DFT results

GaN/AlN on Al0.625Ga0.375N(10−10) by HSE06 + spin-orbit coupling (remark: this method failed a lab check: barrier for holes) -> valence-band offset (GaN minus AlN) 0.916 eV [observed: the interface of AlN with GaN: valence band offset 0.8 eV (in size, film, GaN grown on AlN, MBE on SiC, UPS)]
GaP1−xSbx (x = 0.3125)/AlP heterojunction, pseudomorphic on GaAs(001) by HSE06 + spin-orbit coupling -> valence-band offset (GaP0.6875Sb0.3125 minus AlP) 1.08 eV, computed band gap of AlP 1.89 eV
NaNbO3/NaSbO3 heterojunction, pseudomorphic on Ba0.5Sr0.5TiO3(001) by a dielectric-dependent hybrid + spin-orbit coupling -> valence-band offset (NaNbO3 minus NaSbO3) 0.565 eV, computed band gap of NaNbO3 3.30 eV, computed band gap of NaSbO3 2.95 eV
ZnS0.5Te0.5/AlAs0.5P0.5 on GaAs0.71P0.29(110) by HSE06 + spin-orbit coupling -> valence-band offset (ZnS0.5Te0.5 minus AlAs0.5P0.5) 0.256 eV, computed band gap of ZnS0.5Te0.5 2.21 eV, computed band gap of AlAs0.5P0.5 2.05 eV
β-(InxGa1−x)2O3 (x = 0.25)/β-Al0.5In0.25Ga1.25O3 heterojunction, pseudomorphic on β-In0.25Ga1.75O3(−201) by a dielectric-dependent hybrid + spin-orbit coupling (remark: this method failed a lab check: barrier for holes) -> valence-band offset (β-In0.5Ga1.5O3 minus β-Al0.5In0.25Ga1.25O3) 0.0761 eV
InxGa1−xP (x = 0.3125)/ZnSe1−xTex (x = 0.125) heterojunction, pseudomorphic on Ge(110) by HSE06 + spin-orbit coupling -> valence-band offset (In0.3125Ga0.6875P minus ZnSe0.875Te0.125) 0.223 eV, computed band gap of In0.3125Ga0.6875P 1.93 eV, computed band gap of ZnSe0.875Te0.125 2.08 eV
ZnO/CdxZn1−xO (x = 0.1875) heterojunction, pseudomorphic on ZnO(0001) by HSE06 + spin-orbit coupling (remark: this method failed a lab check: barrier for holes) -> valence-band offset (ZnO minus Cd0.1875Zn0.8125O) -0.0956 eV
SrGeO3/PbTiO3 heterojunction, pseudomorphic on CaTiO3(001) by a dielectric-dependent hybrid + spin-orbit coupling -> valence-band offset (SrGeO3 minus PbTiO3) -1.43 eV, computed band gap of SrGeO3 2.47 eV, computed band gap of PbTiO3 2.16 eV
PbTiO3/NaSbO3 on NaNbO3(001) by a dielectric-dependent hybrid + spin-orbit coupling -> valence-band offset (PbTiO3 minus NaSbO3) 2.09 eV, computed band gap of PbTiO3 2.35 eV, computed band gap of NaSbO3 3.48 eV
GaP1−xSbx (x = 0.6875)/Ge1−xSnx (x = 0.125) heterojunction, pseudomorphic on In0.25Ga0.75As(110) by HSE06 + spin-orbit coupling -> valence-band offset (GaP0.3125Sb0.6875 minus Ge0.875Sn0.125) -0.114 eV, computed band gap of GaP0.3125Sb0.6875 0.737 eV, computed band gap of Ge0.875Sn0.125 0.268 eV
β-Al0.5In0.25Ga1.25O3/β-(AlxGa1−x)2O3 (x = 0.375) heterojunction, pseudomorphic on β-Ga2O3(010) by a dielectric-dependent hybrid + spin-orbit coupling (remark: this method failed a lab check: barrier for holes) -> valence-band offset (β-Al0.5In0.25Ga1.25O3 minus β-Al0.75Ga1.25O3) 0.0675 eV
PbTiO3/CaSnO3 heterojunction, pseudomorphic on SrTiO3(001) by a dielectric-dependent hybrid + spin-orbit coupling -> valence-band offset (PbTiO3 minus CaSnO3) 1.86 eV, computed band gap of PbTiO3 2.41 eV, computed band gap of CaSnO3 5.19 eV